Calculated properties

Crystal & Space group & Case & Theory & Formation energy [eV/atom] \\
\hline
ScTiN₂ & R3̄m, no. 166 & - & r2SCAN meta-GGA & -2.06 \\
La₂Cu₃O₆ & Cmm2, no. 35 & - & r²SCAN+U+rVV10 & -1.87 \\
SrCuC & P1̄, no. 2 & - & r2SCAN meta-GGA & -0.08 \\
NaAg₂Cu₂Fe₅Se₁₀ & P222, no. 16 & - & r2SCAN meta-GGA & -0.43 \\
La₂CuTiO₆ & C2/c, no. 15 & - & HSE06 hybrid DFT & -2.90 \\
Sr₂BiFeO₆ & P2₁/m, no. 11 & - & r²SCAN+U & -2.15 \\
Al₃OF₇ & C2, no. 5 & - & r2SCAN meta-GGA & -3.71 \\
MgAuInS₂ & P3, no. 143 & - & r²SCAN+rVV10 & -0.89 \\
HgTeS₃ & P1̄, no. 2 & - & r2SCAN meta-GGA & -0.03 \\
CuTa₂Se₄ & P3m1, no. 156 & no spin & r²SCAN+rVV10 & -0.76 \\
Cu₄Co₅Se₈ & P4/mmm, no. 123 & - & r2SCAN meta-GGA & -0.20 \\
K3Ca2Ni4Fe2O16 & P-3m1 & - & r2SCAN meta-GGA & -1.57 \\
AuTaSbS₅ & P1̄, no. 2 & - & r²SCAN+rVV10 & -0.52 \\
LaVP₂ & F4̄3m, no. 216 & - & r²SCAN+rVV10 & -1.14 \\
TiCoZnSb₂ & P2₁/m, no. 11 & - & r²SCAN+rVV10 & -0.26 \\
Pb₃ZrO₅ & Pca2₁, no. 29 & - & r²SCAN+rVV10 & -2.08 \\